DFT results

We ran r²SCAN on an O atom (bonded to 1 In and 2 Ga; 3.17 Å from the defect) at interstitial H (charge +1; as a hydroxyl; nearest metals Ga at 2.5 Å, Ga at 2.7 Å, In at 2.8 Å, Ga at 3.3 Å and Ga at 3.9 Å) in low-density amorphous structure of InGaZnO₄ at 4.75 grams per cubic centimetre (remark: such values missed their lab check; a learned potential made the glass; includes a lasting rearrangement of the glass) and found that its C_Q (e²qQ/h) of ¹⁷O is 5.64 MHz and its quadrupole asymmetry parameter η is 0.45.